Benchmark for 1T-TiTe2

### Cohesive energy
| source | value | notes |
|---|---|---|
| r2SCAN+rVV10 | 4.14 eV/atom | calculated |
| PBE | 4.07 eV/atom | calculated |
| r2SCAN | 3.9 eV/atom | calculated |
| expt. | 3.84 eV per atom | heats of formation |

### Lattice constant c
| source | value | notes |
|---|---|---|
| PBEsol | 6.44 Å | calculated |
| optB88-vdW | 6.611 Å | calculated |
| vdW-DF-cx | 6.452 Å | calculated |
| r2SCAN0 | 6.961 Å | calculated |
| r2SCAN | 6.922 Å | calculated |
| LDA | 6.335 Å | calculated |
| PBE+D3(BJ) | 6.374 Å | calculated |
| PBE | 6.976 Å | calculated |
| r2SCAN+D4 | 6.691 Å | calculated |
| PBE0 | 7.061 Å | calculated |
| HSE06+D3 | 6.238 Å | calculated |
| r2SCAN+D3(BJ) | 6.543 Å | calculated |
| r2SCAN+rVV10 | 6.605 Å | calculated |
| HSE06 | 7.065 Å | calculated |
| expt. | 6.552 Å | hexagonal |
| expt. | 6.526 Å | CdI2 type, X-ray diffraction |

### Formation energy
| source | value | notes |
|---|---|---|
| optB88-vdW | -0.724 eV/atom | calculated |
| PBE0 | -0.837 eV/atom | calculated |
| RPA@r2SCAN | -0.777 eV/atom | calculated |
| HSEsol | -0.837 eV/atom | calculated |
| HSE06+D3 | -0.82 eV/atom | calculated |
| LDA | -0.736 eV/atom | calculated |
| PBEsol | -0.714 eV/atom | calculated |
| r2SCAN | -0.827 eV/atom | calculated |
| PBE | -0.701 eV/atom | calculated |
| vdW-DF2 | -0.659 eV/atom | calculated |
| HSE06 | -0.831 eV/atom | calculated |
| BEEF-vdW | -0.671 eV/atom | calculated |
| r2SCAN+D3(BJ) | -0.832 eV/atom | calculated |
| OFR2 | -0.785 eV/atom | calculated |
| expt. | -50.9 kcal/mol, or -0.736 eV/atom | formation enthalpy |